DFT results

Compound	Symmetry	Case	Functional	Result
HfV3P2	I4mm, no. 107	-	HSE06	average DOS within approximately ±0.2 eV of the Fermi level 0.473 states/eV per atom
Y3SiC	Pm-3m, no. 221	in the Sc3SiC lattice	HSE06	average DOS within approximately ±0.2 eV of the Fermi level 0.263 states/eV per atom
ZrNbMo	Imma	-	r²SCAN	average DOS within approximately ±0.2 eV of the Fermi level 1.014 states/eV per atom; Drude plasma energy ħω_p averaged over directions 4.500 eV; bulk resistivity × MFP, directional mean 10.98 10⁻¹⁶ Ω m²
W2TiSe4Te2	P3m1, no. 156	in the W2CrSe4Te2 lattice	r2SCAN+rVV10	average DOS within approximately ±0.2 eV of the Fermi level 0.418 states/eV per atom